amorphous SiO2 with 4.1 OH/nm², band of the O-H stretch of hydrogen-bonded OH bonded to Si (the lower in wavenumber of 2 such; one mode per cell) at the reacting site after the step O-H* + SiH3(NiPr2) → O-SiH3* + HNiPr2, simulation cell of 1.5 nm² / PBEsol (remark: not checked against measurements; one small patch, and a learned potential made the glass; the product may have lower forms) / IR intensity per cell with the field normal to the surface: 0.0 km/mol